DFT results

## single Ir adatom at a close-packed step on the Ni(100) surface
transition-state theory on r2SCAN+rVV10 with RPBE's prefactor results
remark: this method missed its lab check on barriers; the adatom is metastable, as it's lower once it enters or rearranges the surface
rate per path of hopping on the terrace (25 °C): 3.7e-08 s⁻¹
rate per path of hopping on the terrace (100 °C): 0.00035 s⁻¹
rate per path of hopping on the terrace (250 °C): 12 s⁻¹
rate per path of hopping on the terrace (400 °C): 4000 s⁻¹

## monoclinic ZrO2 (P21/c), Cl on O's site next to Sc on Zr's site, charge +1, spin 1/2, on the O site with 3 Zr at a mean 2.09 Å, about C1 symmetry, nucleus: O with 3 Zr at 2.04 to 2.17 Å, 2.65 Å from the atom with the most spin
PBEsol on HSE06 geometries results
remark: this charge is never the stable one
isotropic ¹⁷O hyperfine coupling a: -6.37 MHz
axial ¹⁷O hyperfine coupling b (A∥ = a + 2b): -13.0 MHz
quadrupole coupling eQVzz/h of ¹⁷O: -1.26 MHz
net spin on the atom (in its Voronoi cell): 0.083 electrons

## Sb_2 cluster adsorbed on Pt(111), lowest total energy among the structures sampled, no cluster-surface reaction
r2SCAN+rVV10 results
remark: this method missed its lab check; the program warned about an electronic state
binding energy per atom against isolated adatoms (positive if bound): -0.26 eV
energy to detach one atom as an isolated adatom: -0.52 eV
binding energy per atom against free atoms (positive if bound): 4.78 eV

## Hf–O bond cleavage by F⁻ in the hafnium silicate cluster model HfF<sub>3</sub>-OSi(OH)<sub>3</sub> in aqueous solution, 3 additional explicit water molecules, 1 M etchant, pathway in which the metal first binds the incoming group
r2SCAN-D4/SMD//B3LYP-D4 results
remark: this method missed its lab check; includes the metal's uptake of water; the metal may hold too few waters; forms with a further bridge, which can be much lower, were left out
Gibbs energy of the third transition state relative to the separated reactants (Hf-O breaks, 25 °C): -72.5 kJ/mol

## gold (100) surface, bare before adsorption, with 11.9 × 10¹⁴ I atoms/cm² adsorbed, 1.34 nm² surface cell
r2SCAN+rVV10 results
remark: a lower structure may exist; a rebuilt layer, which a real surface needn't reach
mean Bader charge before the modification (surface Au bonded to 2 I of the added atoms): -0.05 e
mean Bader charge after the modification (surface Au bonded to 2 I of the added atoms): 0.04 e
mean length of the intact back bonds to Au before the modification (surface Au bonded to 2 I of the added atoms): 2.890 Å
mean length of the intact back bonds to Au after the modification (surface Au bonded to 2 I of the added atoms): 2.892 Å

## diffusion of the interstitial F along the coincidence interface of Al3Sc(111) with Ti-terminated TiN(111), commensurate 1:4 interface supercell, rotated 0°, TiN strained -3.4%/-3.4%
PBEsol results
remark: the same calculation in r2SCAN missed its lab check; an idealized interface
migration barrier (along [10-1]): 0.66 eV
migration barrier (along [-12-1]): 0.66 eV
migration barrier in the easiest direction minus the bulk's: 0.16 eV
migration barrier in the easiest direction minus the bulk's, plus the segregation energy: -0.38 eV

## amorphous In-Ga mixed oxide with a molar In-to-Ga ratio of 1:2, O atom (neighbours Ga at 1.84 Å (which has 4 O), Ga at 1.92 Å (5 O), Ga at 1.98 Å (6 O)), no defects, quench #4, broadening = 1 eV, energy calibrated to expt. ZnO peak
r2SCAN with half a core hole results
remark: such values missed their lab check; a learned potential made the glass
onset of the O K-edge absorption (where the cross-section reaches 0.25 Mb): 532.95 eV
centroid of the O K-edge absorption (over 528 to 548 eV): 539.39 eV
peak energy of the O K-edge absorption (1st of 3 peaks): 535.0 eV
peak energy of the O K-edge absorption (2nd of 3 peaks): 541.0 eV
peak energy of the O K-edge absorption (3rd of 3 peaks): 545.0 eV

## the reaction MoO2Br2* → MoOBr2* + O* on Mo(321) precovered with 10.8 O per nm², 1.11 nm² cell
harmonic transition-state theory on RPBE//rev-vdW-DF2 results
remark: the barrier may be too high, as the path starts above the reactants' lowest state; the saddle has no imaginary mode on a rigid slab; the surface itself rearranges; the layer rearranges into a higher form than its reference, and a lower one may exist; may be too fast, as any rise to the separated fragments isn't counted
log10 of the reaction probability per collision from the gas (300 °C, if the layer doesn't block it): -5.6